formula & space group & case & theory & computed energy gap [eV] \\
\hline
SnTiSe$_4$ & P-42c & under 4.5 GPa pressure & rSCAN & 0.00 \\
In$_5$GaP$_4$Sb$_2$ & Pm & - & hybrid DFT (HSE06) & 0.27 \\